bare (111)-oriented palladium surface, surface Pd atom (bonded to H and 9 Pd, and to Si of the adsorbate; 0.1 Å above the adsorbate-free surface's top heavy atom) beside reacted SiHCl3 (split into Cl3Si (on Pd) and H (on Pd)), surface coverage 0.95 nm⁻² / RPBE ΔSCF on r2SCAN+rVV10 geometries (remark: its lab check passed, but had no case like this; other products may be lower) / binding energy of the Pd 3d5/2 photoemission line (zero at the Fermi level, calibrated using one measured line): 335.45 eV / Pd 3d5/2 chemical shift referenced to the substrate's own Pd 3d5/2 line: 0.37 eV